According to RPBE, a vacancy–platinum defect pair (Vac_Co–Pt_Co) in α-Co (most stable configuration on the diffusion path) has a local moment on the solute of 0.3 μB and a change in the total moment from the defect of -2.1 μB. According to RPBE, helium in an interstitial position (He_i) in Ni (Fm-3m) (most stable configuration on the diffusion path) has a local moment on the solute of 0.0 μB and a change in the total moment from the defect of -0.5 μB.